formula  symmetry  case  method  remark  result
InGaZnO4  P2/m  Ga on Zn's site next to a vacancy of Zn, Ga and Zn ordered in rows, charge 0, spin 1/2, about Cs symmetry, nucleus: In with 6 O at 2.13 to 2.24 Å, 2.22 Å from the atom with the most spin, mean of 2 alike  DD-PBE0 on HSE06 geometries  this charge is never the stable one  ¹¹⁵In nuclear quadrupole coupling constant 188 MHz; ∫(ρ↑ − ρ↓) dV over the atom's Voronoi cell -0.006 electrons
m-HfO2  -  interstitial Rh (Rh_i), total spin moment of 1 μB in the +2 charge state and 0 μB in the +1 charge state  r²SCAN  such energies were too low in their lab check  vertical photoluminescence energy for electron capture at charge +2 2.13 eV; vertical excitation energy from the defect level to the CBM, initial charge state +1 3.91 eV
(0001) surface of ruthenium carrying 4.0 O per nm² on the terrace  -  etch step *RuO + *O → RuO2(g) (the Ru is an adatom, and takes O from the terrace), cell area 1.01 nm²  rev-vdW-DF2//r²SCAN+rVV10  not checked against measurements  forward activation energy 0.44 eV; reverse activation energy from the adsorbed products 0.27 eV
a-SiO2 slab with 4.1 surface OH per nm²  -  reaction O-[C3H9Si]* + Hf(MeCp)2Me2 → O-Hf(MeCp)2Me* + [C3H9Si]Me (Hf(MeCp)2Me2 = dimethylbis(methylcyclopentadienyl)hafnium) at a full inhibitor layer of (dimethylamino)trimethylsilane (bound by SiMe3(NMe2) + H* → SiC3H9* + C2H7N; 2.8 per nm²), less one molecule per cell,, supercell area of 1.45 nm²  rev-vdW-DF2//r²SCAN+rVV10  not checked against measurements; a higher saddle may lie on the way; from a constrained structure, not a true saddle; one patch of a glass that a learned potential made; the slab has a lower form  ΔETS (vs. separated reactants) 2.69 eV; activation energy from the adsorbed state 3.49 eV
lone W adatom on the Al-alloyed Mo(110) surface, with Al in 25% of top-layer sites  -  -  r²SCAN+rVV10  the added element's arrangement is assumed  distance to the closest Mo atom at the transition state for the easiest surface hop 2.27 Å; perpendicular height at the transition state for the most favourable hop, referenced to the clean surface's highest atom 1.68 Å; q_Bader(TS), lowest-barrier hop -0.68 e; absolute Hirshfeld spin moment of the adatom at the saddle point of the easiest hop 0.79 Bohr magnetons
clean (2 × 1) Si(001) surface  -  band of the bend of SiH bonded to three Si (2 modes per cell) at the reacting site after the step GeH4(g) → GeH3* + H* (at the two atoms of one dimer (bare Si and bare Si)), simulation cell of 2.4 nm²  GGA-PBEsol  not checked against measurements; the product may have lower forms  infrared intensity I⊥ (per cell, field perpendicular to the surface plane) 0.2 km/mol